{"formula": "two-atom system of uncharged Ta and Ir in free space", "case": "lowest-energy electronic solution found, vs. two non-interacting atoms", "xc": "scalar-relativistic Hartree-Fock", "remark": "not checked against measurements", "pair interaction energy at an interatomic distance of 1 Å [eV]": 280.2}
{"formula": "two-atom system of uncharged Kr and Hf in free space", "case": "lowest-energy electronic solution found, vs. two non-interacting atoms", "xc": "scalar-relativistic PBE0", "remark": "not checked against measurements; lacks spin-orbit coupling, which matters here", "pair interaction energy at an interatomic distance of 1.8 Å [eV]": 10.08, "pair interaction energy at an interatomic distance of 2 Å [eV]": 4.869, "pair interaction energy at an interatomic distance of 2.2 Å [eV]": 2.413, "pair interaction energy at an interatomic distance of 2.4 Å [eV]": 1.209, "pair interaction energy at an interatomic distance of 2.6 Å [eV]": 0.648, "pair interaction energy at an interatomic distance of 2.8 Å [eV]": 0.380}
{"formula": "two-atom system of uncharged Cl and Lu in free space", "case": "lowest-energy electronic solution found, vs. two non-interacting atoms", "xc": "scalar-relativistic MP2", "remark": "not checked against measurements", "pair interaction energy at an interatomic distance of 0.45 Å [eV]": 2311.3, "pair interaction energy at an interatomic distance of 0.5 Å [eV]": 1650.4, "pair interaction energy at an interatomic distance of 0.6 Å [eV]": 892.4, "pair interaction energy at an interatomic distance of 0.7 Å [eV]": 523.0, "pair interaction energy at an interatomic distance of 0.8 Å [eV]": 321.3, "pair interaction energy at an interatomic distance of 0.9 Å [eV]": 199.7}
{"formula": "two-atom system of uncharged Sb and Cs in free space", "case": "lowest-energy electronic solution found, vs. two non-interacting atoms", "xc": "scalar-relativistic ωB97M-V", "remark": "not checked against measurements", "pair interaction energy at an interatomic distance of 0.35 Å [eV]": 10021.5, "pair interaction energy at an interatomic distance of 0.4 Å [eV]": 7024.9, "pair interaction energy at an interatomic distance of 0.45 Å [eV]": 5045.7, "pair interaction energy at an interatomic distance of 0.5 Å [eV]": 3723.4, "pair interaction energy at an interatomic distance of 0.6 Å [eV]": 2078.8, "pair interaction energy at an interatomic distance of 0.7 Å [eV]": 1242.8}
{"formula": "two-atom system of uncharged Ti and Kr in free space", "case": "lowest-energy electronic solution found, vs. two non-interacting atoms", "xc": "scalar-relativistic CCSD(T)", "remark": "not checked against measurements", "pair interaction energy at an interatomic distance of 0.4 Å [eV]": 2671.6, "pair interaction energy at an interatomic distance of 0.45 Å [eV]": 1876.7, "pair interaction energy at an interatomic distance of 0.5 Å [eV]": 1361.9, "pair interaction energy at an interatomic distance of 0.6 Å [eV]": 783.3, "pair interaction energy at an interatomic distance of 0.7 Å [eV]": 487.4, "pair interaction energy at an interatomic distance of 0.8 Å [eV]": 311.8}
{"formula": "two-atom system of uncharged Zn and Xe in free space", "case": "lowest-energy electronic solution found, vs. two non-interacting atoms", "xc": "scalar-relativistic CCSD(T)", "remark": "not checked against measurements", "pair interaction energy at an interatomic distance of 1.6 Å [eV]": 17.63, "pair interaction energy at an interatomic distance of 1.8 Å [eV]": 9.133, "pair interaction energy at an interatomic distance of 2 Å [eV]": 4.992, "pair interaction energy at an interatomic distance of 2.2 Å [eV]": 2.868, "pair interaction energy at an interatomic distance of 2.4 Å [eV]": 1.702, "pair interaction energy at an interatomic distance of 2.6 Å [eV]": 1.022}
{"formula": "an isolated pair of neutral Br and Re atoms", "case": "lowest electronic state found, relative to the separate atoms", "xc": "scalar-relativistic ωB97M-V", "remark": "not checked against measurements; lacks spin-orbit coupling, which matters here", "pair interaction energy at an interatomic distance of 1.1 Å [eV]": 135.2, "pair interaction energy at an interatomic distance of 1.2 Å [eV]": 86.05, "pair interaction energy at an interatomic distance of 1.3 Å [eV]": 54.99, "pair interaction energy at an interatomic distance of 1.4 Å [eV]": 35.07, "pair interaction energy at an interatomic distance of 1.5 Å [eV]": 22.07, "pair interaction energy at an interatomic distance of 1.6 Å [eV]": 13.03}
{"formula": "two-atom system of uncharged Ne and Sr in free space", "case": "lowest-energy electronic solution found, vs. two non-interacting atoms", "xc": "scalar-relativistic Hartree-Fock", "remark": "not checked against measurements", "pair interaction energy at an interatomic distance of 3 Å [eV]": 0.239, "pair interaction energy at an interatomic distance of 3.25 Å [eV]": 0.169, "pair interaction energy at an interatomic distance of 3.5 Å [eV]": 0.116}